First-principles data

beta-ZrF4 (-111), reaction ZrI2* + F* + HI(g) → ZrI3* + HF(g) at a top Zr atom (originally bonded to 6 F), 1.80 nm² supercell by HSE06-D3(BJ)//r²SCAN+rVV10 (remark: not checked against measurements) -> reaction energy of the ligand's uptake 0.32 eV
fluorinated m-HfO2(-111) with 18.3 F/nm², reaction HfCl* + F* + HCl(g) → HfCl2* + HF(g) at a top Hf atom (originally bonded to 6 F; already out on the surface, 6.3 Å from its lattice site), surface: rebuilt, cell area: 1.31 nm² by r²SCAN+rVV10 (remark: not checked against measurements; the surface has many rebuilt forms, and lower ones may exist; the surface is metastable, as it has a lower form) -> reaction energy of the ligand's uptake 0.25 eV